Q: What does optB86b-vdW give for a bilayer of GaSe-type GaInS2 (S-In-Ga-S from the bottom) on PtSe2 midway between AbC AbbA and AbC BccB stacking (stacking notation starts at the bottom, capitals mark anions, common in-plane lattice imposed on the layers) (remark: not checked against measurements; sensitive to the choice of valence shells)?
A: The energy relative to AbC AbbA stacking is 19.70 meV per unit cell and the vertical separation between the closest atomic planes of neighboring layers is 3.108 angstrom.

Q: What does r²SCAN+rVV10 give for a bilayer of GaSe-type GaInSe2 (Se-Ga-In-Se from the bottom) on SnSe2 with its upper layer shifted 7/12 of the cell's long diagonal from AbC CaaC stacking (letters from the bottom, anions uppercase, strained to a common lattice, AbC AbbA reached at 1/3) (remark: not checked against measurements)?
A: The energy relative to AbC AbbA stacking is 11.68 meV per unit cell, the vertical separation between the closest atomic planes of neighboring layers is 3.268 angstrom and the electrostatic potential offset between vacuum plateaus (top minus bottom) is -204.7 mV.